Crystal	Symmetry	Functional	Result
Ba2I3Br	C2/m, #12	r²SCAN+rVV10	mean phonon frequency (Ba) 79 cm-1; mean phonon frequency (I) 65 cm-1; mean phonon frequency (Br) 92 cm-1
Ti2FeNiSb2	R3m, #160	DFT-r2SCAN	mean phonon frequency (Ti) 233 cm-1; mean phonon frequency (Fe) 253 cm-1; mean phonon frequency (Ni) 207 cm-1; mean phonon frequency (Sb) 160 cm-1
V3O2F5	Immm, #71	r²SCAN+U	mean phonon frequency (V) 297 cm-1; mean phonon frequency (O) 479 cm-1; mean phonon frequency (F) 318 cm-1
perovskite SrBiO3	-	DFT-r2SCAN	mean phonon frequency (Sr) 127 cm-1; mean phonon frequency (Bi) 131 cm-1; mean phonon frequency (O) 323 cm-1
ζ-vanadium pentoxide	-	DFT-r2SCAN	mean phonon frequency (V) 356 cm-1; mean phonon frequency (O) 448 cm-1
Ta2VF12	P-1, #2	r²SCAN+U+rVV10	mean phonon frequency (Ta) 178 cm-1; mean phonon frequency (V) 268 cm-1; mean phonon frequency (F) 325 cm-1
BaNi2Si2	Cmcm, #63	DFT-r2SCAN	mean phonon frequency (Ba) 81 cm-1; mean phonon frequency (Ni) 195 cm-1; mean phonon frequency (Si) 302 cm-1
SrGe4O9	P321, #150	DFT-r2SCAN	mean phonon frequency (Sr) 98 cm-1; mean phonon frequency (Ge) 294 cm-1; mean phonon frequency (O) 494 cm-1
hexagonal gadolinium oxide	P-3m1, #164	DFT-r2SCAN	mean phonon frequency (Gd) 139 cm-1; mean phonon frequency (O) 381 cm-1
HfNbO4	I41md, #109	DFT-r2SCAN	mean phonon frequency 332 cm-1; Debye temperature of the mean phonon frequency 637 K; widest phonon gap 0 cm-1; zero point energy 61.7 meV/atom; isochoric specific heat at 298 K 0.352 J/(g K)
Ba2CaB6O12	R-3c, #167	DFT-r2SCAN	mean phonon frequency (Ba) 98 cm-1; mean phonon frequency (Ca) 226 cm-1; mean phonon frequency (B) 908 cm-1; mean phonon frequency (O) 514 cm-1
VSe3	P21/m, #11	r²SCAN+rVV10	mean phonon frequency (V) 233 cm-1; mean phonon frequency (Se) 147 cm-1